## cubic Cl3Pb [#225]
HSEsol results
theoretical bandgap energy: 1.0 eV

## rhombohedral AgAu4Ga2La [#166]
HSE06 results
theoretical bandgap energy: 0.0 eV